Calculated properties

Ni(dmap)2 adsorbed on Ni/Si-terminated NiSi(111) precovered with 3.9 CH3 per nm² (1.54 nm² cell, dmap: 1-dimethylamino-2-propoxide) was studied in r²SCAN+rVV10//rev-vdW-DF2 (remark: the same calculation in rev-vdW-DF2 missed its lab check on clean surfaces; a bond is so stretched that an adsorbate may be little more than its pieces), where its adsorption energy (negative if bound) equals -2.86 eV.
ZrCp(NMe2)3 adsorbed on aminated monoclinic HfO2(001), with 3.8 bridging NH2 and 3.8 bridging OH per nm² (molecular adsorption, coverage 0.95 nm⁻²) was studied in HSE06-D3//r²SCAN+rVV10 (remark: not checked against measurements; the surface is metastable, as it has a lower form), where its adsorption energy (negative if bound) equals -1.29 eV.
SiH2Cl2(ads) on clean Ru(10-10) (molecular adsorption, coverage 1.09 nm⁻²) was studied in vdW-DF2 (remark: the same calculation in r2SCAN+rVV10 missed its lab check; at best metastable, as a reacted form is lower in r2SCAN+rVV10), where its adsorption energy (negative if bound) equals -0.54 eV.
SiF4 adsorbed on F-precovered (14.8 nm⁻²) Si-terminated Mo3Si(110) (simulation cell of 1.35 nm² in the surface plane) was studied in RPBE//rev-vdW-DF2 (remark: the same calculation in rev-vdW-DF2 missed its lab check on clean surfaces; the surface itself rearranges; the layer rearranges into a lower form than its reference; may include a further rebuilding of the surface), where its adsorption energy (negative if bound) equals 0.09 eV and its change in adsorption energy from the clean surface (positive if weaker) equals -0.01 eV.
SiCl4 adsorbed on Si-terminated C54-TiSi2(111) precovered with 3.3 (Cp) per nm² (simulation cell of 1.82 nm² in the surface plane) was studied in r²SCAN+rVV10//rev-vdW-DF2 (remark: the same calculation in rev-vdW-DF2 missed its lab check on clean surfaces), where its adsorption energy (negative if bound) equals -0.44 eV.
Within RPBE//rev-vdW-DF2, RhCl3 adsorbed on Al/Rh-terminated RhAl(110) precovered with 11.9 H per nm² (1.01 nm² cell) (remark: the same calculation in rev-vdW-DF2 missed its lab check on clean surfaces; it may split as it lands) is found to have an adsorption energy (negative if bound) of -2.98 eV.
Within rev-vdW-DF2, RhF6 adsorbed on Rh(111) with an F precoverage of 9.9 nm⁻² (simulation cell of 1.01 nm² in the surface plane) (remark: this method missed its lab check on clean surfaces) is found to have an adsorption energy (negative if bound) of -2.54 eV and a change in adsorption energy from the clean surface (positive if weaker) of 1.54 eV.
RuCl4(ads) on RuAl(100) with Al termination and a precoverage of 14.9 Al/nm² (simulation cell of 1.07 nm² in the surface plane) was studied in r²SCAN+rVV10//rev-vdW-DF2 (remark: the same calculation in rev-vdW-DF2 missed its lab check on clean surfaces; an adsorbed state may be short-lived; the layer is metastable; may be bound too weakly, as this method favours another spin), where its adsorption energy (negative if bound) equals -6.27 eV and its change in adsorption energy from the clean surface (positive if weaker) equals 0.77 eV.